DFT results

| Crystal | System | Theory | Remark | Residual outward E$_{trans}$ of escaped MoF (est., E$_{recoil}$ = 8.575 eV) [eV] | Residual outward E$_{trans}$ of escaped MoF (est., E$_{recoil}$ = 8.91 eV) [eV] | Residual outward E$_{trans}$ of escaped MoF (est., E$_{recoil}$ = 9.619 eV) [eV] | Residual outward E$_{trans}$ of escaped MoF (est., E$_{recoil}$ = 11.21 eV) [eV] |
|---|---|---|---|---|---|---|---|
| initially bare Mo(100), then modified (added F: 7.6 per nm²) | recoil ejection of MoF from the surface, kick along the outward normal to the group MoF as a whole with ligands that it shared with its neighbours, which has 9 Mo-Mo, 1 Mo-F and 1 F-Mo bonds to the surface and whose Mo lies 1.52 Å below the highest atom, 0.79 nm² cell at 0 K | r2SCAN molecular dynamics | not checked against measurements | 0.41 | 0.95 | 1.58 | 3.27 |